Simulation summary

Crystal  Space group  Functional  Result
Y3Ag2Ga3  Cmcm  r²SCAN  partial DOS of Y 4d states at EF per eV and Y atom 0.71; partial DOS of Ag 4d states at EF per eV and Ag atom 0.074; partial DOS of Ga 4s states at EF per eV and Ga atom 0.018; partial DOS of Ga 4p states at EF per eV and Ga atom 0.50
HfCuGeAs  P4/nmm, #129  r²SCAN  Hf 5d orbital occupancy per atom 3.2; occupied Hf 5d band center relative to the Fermi level -3.46 eV; Cu 3d orbital occupancy per atom 9.7; occupied Cu 3d band center relative to the Fermi level -3.82 eV; Ge 4s orbital occupancy per atom 1.3; occupied Ge 4s band center relative to the Fermi level -9.19 eV